Q: What does DFT (r2SCAN) give for Sr4CrFeO6 [C2/m, #12]?
A: The minimum first-shell distance around Sr is 2.509 angstrom and the maximum first-shell bond length around strontium is 2.639 angstrom.

Task: estimate the DFT (r2SCAN) result for Sr2MnO3 [C2/c, #15] (remark: not the ground state).
Answer: minimum first-shell distance around Sr 2.461 angstrom and maximum first-shell bond length around strontium 2.762 angstrom

Task: estimate the DFT (r2SCAN) result for Sr2ZrBiO6 [P2_1/c, #14].
Answer: minimum first-shell distance around Sr 2.509 angstrom and maximum first-shell bond length around strontium 2.973 angstrom

Task: estimate the DFT (r2SCAN) result for Sr3Zn4Si2 [C2/m, #12].
Answer: minimum first-shell distance around Sr 3.297 angstrom and maximum first-shell bond length around strontium 3.481 angstrom